## CH4N2Se in Pmc2_1, No. 26, at 2 GPa
HSE06+D3 results
length of lattice vector a: 8.415 Å
volumetric mass density: 2.465 g/cm3
average nearest-neighbor distance ⟨d_NN⟩: 1.159 Å
shortest Se nearest-neighbour distance: 1.858 Å
maximum first-shell Se–neighbour separation r_max: 1.861 Å
change in cell volume: -13.88 %

## Sn2GeZnSe4 in Pm, No. 6
r2SCAN+rVV10 results
length of lattice vector a: 4.800 Å
b-axis length: 3.966 Å
c-axis length: 11.07 Å
volumetric mass density: 5.457 g/cm3
average nearest-neighbor distance ⟨d_NN⟩: 2.554 Å
lattice parameter β (conventional cell): 93.38 degrees

## Ni7AgIn4 in Imm2, No. 44, at 7.5 GPa
r²SCAN results
length of lattice vector a: 4.270 Å
b-axis length: 10.38 Å
c-axis length: 7.412 Å
volumetric mass density: 9.883 g/cm3
average nearest-neighbor distance ⟨d_NN⟩: 2.477 Å
shortest Ni nearest-neighbour distance: 2.379 Å

## Ir2CoPdSi2 in P3m1, No. 156, -3% equibiaxial strain in (0001)
r²SCAN results
length of lattice vector a: 3.917 Å
c-axis length: 11.74 Å
volumetric mass density: 12.90 g/cm3
average nearest-neighbor distance ⟨d_NN⟩: 2.392 Å
shortest Co nearest-neighbour distance: 2.281 Å
maximum first-shell Co–neighbour separation r_max: 2.910 Å